{"compound": "rhombohedral rubidium calcium trichloride", "space_group": "R3c, no. 161", "system": "neutral rubidium-on-calcium antisite defect (RbCa), 40 atoms per supercell, pure elements as reference", "method": "r2SCAN+D3(BJ)", "defect formation energy [eV]": 5.5}